Calculated properties

Calculations on the (1 0 1) surface of Sr2PdIn2Sn4 (I4/mmm) (film 17.0 angstroms in thickness) with vdW-DF-C09 (remark: doubtful: it includes the strain energy of another functional's geometry) yield a surface energy γ of 0.8 J/m2. Calculations on TaCo2In (Fm-3m) with PBEsol yield an E_form of -0.1 eV per atom. Calculations on Pd-site Y (site 2 of 2) in TiAl3-type TaPd3 (1 out of 27) with PET-OMat-S (machine-learned potential) yield a substitution energy E_sub of 1.5 eV. With r2SCAN, we obtain for the (10-10) surface of Ti2Al (P63/mmc) (film 15.6 angstroms in thickness) a surface energy γ of 2.4 J/m2. With PBEsol, we obtain for ordered Cd0.8Zn0.2Te (I-4) an electron effective mass of 0.06 m₀. With r2SCAN, we obtain for a neutral He interstitial in IrPt3Sb8 (R-3) (supercell of 24 atoms) a density of states N(E) averaged over approximately EF ± 0.4 eV of 0.353 states/eV per atom. With LDA, we obtain for the (11-20) surface of Ni2Ga2Al (P-3m1) (8.0 Å film) (remark: doubtful: it includes the strain energy of another functional's geometry) a surface energy γ of 1.7 J/m2. Calculations on a neutral Br vacancy defect (site 4 of 7) in CsBi2Br7 (P-1) (supercell of 40 atoms) with HSE06 yield a theoretical width of the largest electronic gap close to EF of 1.469 eV, a theoretical energy separation between the highest filled and lowest empty states of 1.352 eV, a total spin moment per cell of 1 μB and a largest single-site spin moment (m_max) of 0.315 μB. With rMS-RPBEl, we obtain for V3AgS6 (R-3) a density of states N(E) averaged over approximately EF ± 0.2 eV of 0.548 states/eV per atom. Calculations on a neutral Ti antisite on the Sb site (next to 2 Pd and 8 Ti) in Ti10PdSb5 (C2) (32-atom supercell, referenced to the pure elements) with HSE06 (remark: doubtful: it includes the strain energy of another functional's geometry) yield an E_f of 1.7 eV. Measurements on BiSeI (Pnma) find an ionisation energy of 6.3 eV (approximate; BiOI contamination observed on sample surface). Calculations on the (0 1 0) surface of bismuth selenoiodide (Pnma) (film 8.5 angstroms in thickness) with PBEsol yield a valence band maximum below the vacuum level of 5.9 eV. With PET-OMAD-S (machine-learned potential), we obtain for a neutral C vacancy (site 1 of 6) in Ta3NbV2C6 (P3m1) (48-atom cell, from the pure elements) an E_f of 0.2 eV. With r2SCAN+SOC, we obtain for Tl substituting for Al in Sc2AlSi2 (P4/mbm) (1 in 6) a density of states N(E) averaged over approximately EF ± 0.4 eV of 0.358 states/eV per atom. With r2SCAN+rVV10, we obtain for V substituting for W (next to 6 S) in WMoS2Se2 (P-6m2) (1 in 6) an a of 3.240 Å, a lattice parameter c of 25.30 Å, a mean distance between the dopant and its 6 nearest neighbours of 2.374 Å and a volume change per atom of -0.828 %. With HSE06, we obtain for a neutral Li interstitial in PbVAsO6 (P312) (supercell of 27 atoms) a theoretical energy separation between the highest filled and lowest empty states of 0.076 eV, a total spin moment per cell of 1 μB and a largest single-site spin moment (m_max) of 0.385 μB. With HSE06, we obtain for the (11-20) surface of PdGaO2 (R-3m) (film 7.3 angstroms in thickness) a theoretical Eg of 0.0 eV. With rev-vdW-DF2, we obtain for BaHfP2 (C2/m) a density of states N(E) averaged over approximately EF ± 0.4 eV of 0.204 states/eV per atom. Calculations on a neutral Ti vacancy defect in TiIr5 (Cmmm) (Ir-rich case, periodic cell with 36 atoms) with PET-OMat-S (machine-learned potential) yield an E_f of 2.1 eV. With r2SCAN+rVV10, we obtain for a neutral Sr vacancy in SrYAgSe3 (P21/m) (24-atom cell, from the pure elements) an E_f of 6.4 eV. With r2SCAN, we obtain for As substituting for Si (site 2 of 2) in CaPd3Si2 (Imm2) (1 in 12) a density of states N(E) averaged over approximately EF ± 0.4 eV of 0.350 states/eV per atom. Calculations on a neutral Zn antisite on the In site in Hf4ZnInN2 (P-6m2) (supercell of 32 atoms) with r2SCAN yield an average outward breathing displacement of the defect's nearest neighbours of -0.019 Å and a largest displacement of a host atom of 0.050 Å. With HSE06, we obtain for a neutral Cu vacancy defect (8-fold site) in LaCu6Si2 (P4/mmm) (supercell of 36 atoms) a density of states N(E) averaged over approximately EF ± 0.4 eV of 0.296 states/eV per atom. With r2SCAN, we obtain for MgAg2SnTe3Se (Cm) an electron effective mass of 0.08 m₀. With PBEsol+SOC, we obtain for the (100) surface of D022 VPd3 (I4/mmm) (3.8 Å film) (remark: not the ground state) a density of states N(E) averaged over approximately EF ± 0.2 eV of 1.183 states/eV per atom, a largest single-site spin moment (m_max) of 1.173 μB and a largest single-atom μ_orb (magnitude) of 0.020 μB. With r2SCAN+D3(BJ)+SOC, we obtain for Rb-site Sr in RbF2 (I4/mmm) (1 out of 8) a density of states N(E) averaged over approximately EF ± 0.4 eV of 0.864 states/eV per atom. Calculations on Ca3MoO6 (R-3) with PET-MAD-S 1.6 (machine-learned potential) yield an atomic volume of 14 Å3/atom. With PBEsol, we obtain for a neutral Au vacancy in Ti6PtAu (Pm-3) (32-atom cell, from the pure elements) an E_f of 4.4 eV. With PET-MAD-S 1.6 (machine-learned potential), we obtain for the (110) surface of CdSn3Se4 (P4/mmm) (5.9 Å film) a surface energy γ of 0.2 J/m2. Calculations on a neutral Au vacancy defect in Zr6AuAg (I4/mmm) (32-atom supercell, referenced to the pure elements) with PET-OMAD-S (machine-learned potential) yield an E_f of 2.3 eV. Calculations on Mg4Zr2AgAu3Ga4 (Pm) with r2SCAN yield an atomic volume of 19 Å3/atom. Calculations on a neutral Al vacancy defect (next to 1 Ag, 6 Al and 4 Ni) in Ni2AgCuAl6 (P3m1) (40-atom supercell, referenced to the pure elements) with PET-OMat-S (machine-learned potential) yield an E_f of 2.0 eV. Calculations on a neutral U vacancy defect in USeTe (Pnma) (supercell of 24 atoms) with BEEF-vdW yield a density of states N(E) averaged over approximately EF ± 0.4 eV of 1.456 states/eV per atom, a spin polarization P close to the Fermi level of 80.67 %, a total spin moment per cell of 11.14 μB and a largest single-site spin moment (m_max) of 1.911 μB.